a-InGaZnO$_4$ obtained at a quenching rate of 270 K ps⁻¹, O atom (bonded to 1 In and 2 Ga; 3.08 Å from the defect) at an O vacancy (charge 0; the missing O was bonded to 1 In, 1 Ga and 2 Zn; nearest metals Ga at 1.5 Å, In at 1.9 Å, Zn at 2.2 Å, Zn at 2.5 Å and In at 3.5 Å) by HSE06 on r²SCAN geometries (remark: such values missed their lab check; a learned potential made the glass) -> ¹⁷O QCC (C_Q) 4.97 MHz